* Ga2UO6 [P-31m], (10-11) surface: r2SCAN+rVV10 semilocal ionization energy 8.36 eV, electron affinity at the semilocal level 6.65 eV
* Bi4YO4Cl7 (001) [P-1]: r2SCAN+rVV10 semilocal ionization energy 7.83 eV, electron affinity at the semilocal level 4.41 eV
* VPbO3Cl (100) [Pnma]: r2SCAN+rVV10 semilocal ionization energy 6.52 eV, electron affinity at the semilocal level 4.23 eV
* chalcopyrite copper aluminum diselenide (110): r2SCAN+rVV10 semilocal ionization energy 5.34 eV, electron affinity at the semilocal level 3.82 eV